Computed values

Ca2YOsO6 (space group No. 14), osmium-189 Mössbauer spectra by r2SCAN => Os Mössbauer isomer shift with respect to the ¹⁸⁹Ir source -0.09 mm/s
RbPuSnCl6 (space group No. 149) by r2SCAN+U => saturation magnetic polarisation J_s 0.18 T